- Co<sub>2</sub>BeGe<sub>2</sub> (space group Pnma): r²SCAN G-modulus 90 GPa, Young's modulus E 232 GPa
- RbCoF<sub>4</sub> (space group P4/mmm): r2SCAN+U fit to orders, Monte Carlo T_N from exchange constants fitted to spin-configuration energies 287 K
- (N<sub>4</sub>H<sub>4</sub>)(Cl<sub>2</sub>)<sub>2</sub> (space group P-1): r2SCAN+rVV10 average volume per atom 14.5 Å³ per atom
- sulvanite-type Cu3TaSe4 (space group P-43m): r²SCAN crystallographic density D<sub>x</sub> 6.29 g cm⁻³, energy relative to competing phases -91 meV/atom, atomisation energy per atom 4.31 eV atom⁻¹